Computed values

| Crystal | Space group | System | Functional | Remark | Result | measured |
|---|---|---|---|---|---|---|
| cubic Ru27Si26 | Pm-3m | without spin polarization | r2SCAN | - | formation enthalpy -0.7 eV/atom | - |
| (110) cubic Ni4Ga3Si surface | Im-3m | - | RPBE | - | H adsorption energy (RPBE) 0.07 eV | - |
| orthorhombic Rb3GaSb2 | Ibam | - | r2SCAN+rVV10 | - | computed smallest direct gap 0.82 eV | - |
| monoclinic Ba2Zr3S8 | C2/m | - | r2SCAN | no self-trapped carrier was found | self-trapping energy of the electron polaron 0.00 eV; energy gain from electron self-localization on a metal or metalloid atom 0.00 eV | - |
| (-211) triclinic TiTa2O6 surface | P-1 | - | r2SCAN | perhaps lowered by a distortion | surface energy σ 1.4 J m-2 | - |
| (11-1) monoclinic Zn3P2S8 surface | C2 | - | r2SCAN | - | surface energy σ 0.2 J m-2 | - |
| tetragonal Y5CS4 | I4/m | - | r2SCAN+rVV10 | - | theoretical density 4.82 g cm⁻³; energy above the lowest-energy combination of other phases 20 meV/atom; E_coh 6.21 eV/atom; electronic density of states at the Fermi level N(EF) 0.35 per eV per atom | - |
| luzonite-type InGa3P4 | - | - | r2SCAN | - | theoretical density 4.31 g cm⁻³; energy above the lowest-energy combination of other phases 25 meV/atom; E_coh 3.52 eV/atom | - |
| chalcopyrite lithium indium telluride | - | - | DD-r2SCANH with spin-orbit coupling | - | DD-r²SCANH Eg(min. direct) − Eg(fundamental) 0.00 eV | - |
| (111) cubic Cu3SbSe4 surface | P-43m | sites: 1 | RPA, on RPBE's structures | - | H adsorption energy (RPA) -0.47 eV | - |
| (10-11) rhombohedral LiCa3OsO6 surface | R-3c | - | r2SCAN | may be polar | surface energy σ 1.4 J m-2 | - |
| NaPb2IO6 | P21/c | (100) surface | band alignment in G0W0 (on r2SCAN's bands) | - | G₀W₀ ionization energy (IE) of the lowest-energy facet 6.13 eV; E_vac − E_CBM (G0W0, most stable face) 1.23 eV | - |
| tetragonal Sc4MgPt5 | P4/mmm | - | r2SCAN | - | formation enthalpy -1.2 eV/atom | - |
| (211) cubic TaW7 surface | Im-3m | slab: large | r2SCAN | - | Ead of Cl using r²SCAN -2.78 eV | - |
| zinc-blende beryllium polonide | - | - | HSE06 | - | computed smallest direct gap 2.53 eV; computed band gap in the presence of spin-orbit coupling 1.37 eV | - |
| (10-13) hexagonal Hf2Ta2Al3 surface | P6/mmm | - | r2SCAN | - | workfunction 4.1 eV | - |
| monoclinic W2As3 | C2/m | - | r2SCAN, for its lowest face | - | surface energy 0.70 J m-2; Φ 5.22 eV | - |
| hexagonal ScNiAl | P-62m | - | r2SCAN | - | net magnetization 0.0 μB per atom | - |
| hexagonal NdPdSn | P-62m | H(i) center | r2SCAN | 4f moments left out | binding energy of a single interstitial H atom 0.48 eV; V(host + one H atom) − V(host) 2.6 Å3; Δμ_tot of the cell upon incorporation of a single H atom 0.00 μB | - |
| (001) orthorhombic RaNi2Zn surface | Pmma | without spin polarization | r2SCAN | - | surface energy σ 0.2 J m-2 | - |
| AlTi2O5 | Cmcm | (100) surface | r2SCAN | - | surface energy σ 1.1 J m-2 | - |
| (110) monoclinic Sr2RuNbO6 surface | P21/c | - | r2SCAN | perhaps lowered by a distortion | surface energy σ 1.4 J m-2 | - |
| tetragonal V6CoPd | P4/mmm | - | r2SCAN | - | elastic shear modulus 58 GPa; Young's modulus E 156 GPa | - |
| ThNb2O7 | C2/m | - | r2SCAN | - | theoretical density 7.04 g cm⁻³; energy above the lowest-energy combination of other phases -10 meV/atom; E_coh 7.16 eV/atom | - |
| tetragonal La2CdBi4 | P-4m2 | - | r2SCAN+rVV10 | - | elastic shear modulus 25 GPa; Young's modulus E 65 GPa | - |
| tetragonal Rb8Na16TaSb7Se32 | I-42m | - | HSEsol | - | formation enthalpy -0.9 eV/atom | - |
| Ba2SrIn2O6 | I4/mmm | - | r2SCAN | - | elastic shear modulus 47 GPa; Young's modulus E 122 GPa | - |
| CaMn2O4 | Pbcm | - | HSE06 | - | computed smallest direct gap 3.90 eV; theoretical density 4.64 g cm⁻³; energy above the lowest-energy combination of other phases -52 meV/atom | density = 4.63 g/cm³ (marokite, calculated from X-ray cell) |
| CuHg2InS4 | Pmn21 | - | r2SCAN | - | formation enthalpy -0.4 eV/atom | - |
| (010) orthorhombic Sc3Ge4 surface | Cmcm | - | r2SCAN | on (010), with the saddle 0.07 eV below the gas | r2SCAN NH3(g) dissociative chemisorption barrier 0.00 eV | - |
| rhombohedral PbCo15(CO3)16 | R-3 | - | r2SCAN+U | - | compression modulus 126 GPa | - |
| orthorhombic Bi2MgO5 | Pbca | - | r2SCAN+rVV10 | - | compression modulus 96 GPa | - |